intermediate of the gas-phase ligand exchange Ru(CH3)Cp(CO)2 + Al(CH3)3 → Ru(CH3)2(CO)2 + Al(CH3)2Cp, total spin 0, having both the existing and the new bonds by ωB97X-D3(BJ) => interatomic distance R(Ru-C) for the bond cleaved during the reaction 2.53 Å, Mayer bond order for the ruthenium–carbon bond that undergoes cleavage in the reaction 0.56, interatomic distance R(Al-C) for the bond cleaved during the reaction 2.05 Å, Mayer bond order for the aluminum–carbon bond that undergoes cleavage in the reaction 0.70, Ru–C distance (bond formed in the reaction) 2.33 Å, bond order (Mayer) of the Ru–C bond formed on going from reactants to products 0.41
transition state of the gas-phase ligand exchange Ru(CH2CHCH2)2(cod) + Al(CH3)3 → Ru(CH2CHCH2)(CH3)(cod) + Al(CH2CHCH2)(CH3)2, singlet path, step 1 of 2; cod: 1,5-cyclooctadiene by ωB97X-D3(BJ) => interatomic distance R(Ru-C) for the bond cleaved during the reaction 2.25 Å, Mayer bond order for the ruthenium–carbon bond that undergoes cleavage in the reaction 0.72, interatomic distance R(Al-C) for the bond cleaved during the reaction 2.05 Å, Mayer bond order for the aluminum–carbon bond that undergoes cleavage in the reaction 0.74, Ru–C distance (bond formed in the reaction) 2.41 Å, bond order (Mayer) of the Ru–C bond formed on going from reactants to products 0.42